We ran PBE+D3(BJ) on In2SeS (P-6m2) and found that its cell volume per atom is 27.8 Å³/atom.
We ran MACE-MPA-0 (machine-learned potential) on Hg2STe (R-3m) and found that its cell volume per atom is 25.8 Å³/atom.
We ran GGA-PBEsol on a sheet of Sn4SeS7 and found that its calculated min. direct gap is 1.379 eV.
When In3BN4 (Cm) is calculated with GGA-PBE, the cell volume per atom is 13.6 Å³/atom.
Experimentally, PbTiO3 (P4mm) has a formation enthalpy of -286.5 kcal/mol (distorted CaTiO3 type, 298 K). When tetragonal PbTiO3 (P4mm) is calculated with r²SCAN (remark: doubtful: it includes the strain energy of another functional's geometry), the E_form is -2.58 eV atom⁻¹.
When Ba2TiSnO6 (Amm2) (+2.4% uniaxial strain along [100]) is calculated with optB88-vdW, the cell volume per atom is 14.3 Å³/atom.
Measurements on PtAl (P213) find a density of 12.8 g/cm³ (X-ray). When PtAl (P4/mmm) is calculated with GGA-PBEsol, the crystallographic density Dx is 12.89 g/cc, the average nearest-neighbor distance ⟨dNN⟩ is 2.658 angstrom, the lattice parameter a is 3.189 angstrom, the c-axis lattice parameter is 2.813 angstrom and the average Al-site bond length (10 nearest neighbors) is 2.689 angstrom.
We ran GGA-PBEsol on WSi3O8 (C2) and found that its cell volume per atom is 16.4 Å³/atom.
We ran GGA-PBEsol on GaAl3B2N6 (P3m1) and found that its hole effective mass (harmonic mean over directions) is 0.691 mₑ.
We ran HSEsol on a 2D form of Ge2PBr (+1% biaxial strain in its plane) and found that its calculated min. direct gap is 1.678 eV.
When MgCdSe2 (P3m1) (P3m1 order with 25% unlike pairs) is calculated with GGA-PBEsol (remark: doubtful: it includes the strain energy of another functional's geometry), the E_form is -0.86 eV atom⁻¹.
We ran GGA-PBE on LaYAlGaO6 (R3) (-1.5% biaxial strain in the (0001) plane) and found that its hole effective mass (harmonic mean over directions) is 1.659 mₑ, its strain energy is 6.771 meV/atom and its mean biaxial stress (tension positive) is -6.211 GPa.